* Co3Pt2Ni2 intermetallic in I4/mmm: r²SCAN DOS near E_F (about ±0.2 eV) 0.958 states/eV per atom, spin polarization ratio near the Fermi energy -68.23 %, maximum site-projected spin moment 2.055 μB
* TiW intermetallic in Pm-3m, (001) in-plane biaxial strain of -0.5%: GGA-PBEsol (remark: without LO-TO splitting) highest phonon wavenumber at q = 0 (without LO–TO splitting) 251 cm-1
* FePd intermetallic in P6_3/mmc, (0001) in-plane biaxial strain of +1%: GGA-PBEsol (remark: doubtful) energy difference ΔE with respect to the unstrained lattice 2.762 meV atom⁻¹
* GaAlP2 in Cm: GFN1-xTB (tight binding) cell volume per atom 21.9 Å³ per atom
* Al7As4P3 in C2: GGA-PBE formation enthalpy -0.55 eV per atom
* ClOV, two-dimensional crystal: PBE+U magnetic moment 0.67 μ_B/atom
* Tl2Ga2SSe3 in P3m1, at 1 GPa: PBE+D3(BJ) a-axis length 3.885 angstrom, lattice parameter c 15.78 angstrom, crystallographic density D_x 6.579 g/cm^3, average nearest-neighbor distance 2.561 angstrom, shortest Ga–X distance (X in the first shell) 2.508 angstrom, longest Ga–neighbour distance in the first coordination sphere 2.618 angstrom
* tantalum niobium silicide Ta2NbSi6 in C222, (100) in-plane biaxial strain of +0.8%: GGA-PBE DOS near E_F (about ±0.2 eV) 0.385 states/eV per atom, energy difference ΔE with respect to the unstrained lattice 2.588 meV atom⁻¹, half-trace of the in-plane stress tensor (compression negative) 3.551 GPa